Calculated properties

copper gallium ditelluride (CuGaTe2) (#156) / r²SCAN+rVV10 / elastic stiffness C11: 81.2 GPa / elastic stiffness C12: 48.0 GPa / elastic stiffness C13: 29.1 GPa / elastic stiffness C33: 116 GPa / elastic stiffness C44: 18.7 GPa / elastic stiffness C14: -2.4 GPa
intermetallic IrAu4Zn5 (#123) / r²SCAN / shear modulus of elasticity: 34.0 GPa / elastic modulus: 94.7 GPa / Poisson's coefficient ν: 0.39 / volumetric mass density: 14.3 g cm⁻³ / inverse volume compressibility: 148 GPa / universal anisotropy: 3.1
Y3Sc3ReTe2 (yttrium scandium rhenium telluride) (#189) / r²SCAN / interband imaginary permittivity ε″ at 3 eV: 11 / interband imaginary permittivity ε″ at 5 eV: 9.3
intermetallic TaNbRuPt (#47) / r²SCAN / reflectance (λ = 450 nm): 60 % / reflectance (λ = 550 nm): 59 % / reflectance (λ = 633 nm): 54 % / reflectance (λ = 650 nm): 53 %
CaMg14ZnO16 (calcium magnesium zinc oxide) (#47) / r²SCAN / Bader partial charge averaged over Ca sites: 1.47 e / Bader partial charge averaged over Mg sites: 1.74 e / Bader partial charge averaged over Zn sites: 1.30 e / Bader partial charge averaged over O sites: -1.70 e
Ta3Al2C (P4132) / r²SCAN / bulk modulus K: 219 GPa
AlPaTiO6 (aluminum protactinium titanium oxide) (#163) / r²SCAN / electron effective mass: 7.20 m0
intermetallic BaPdIn3 (#63) / r²SCAN / mean Bader atomic volume of barium: 28.1 Å³ / mean Bader atomic volume of palladium: 26.1 Å³ / mean Bader atomic volume of indium: 27.1 Å³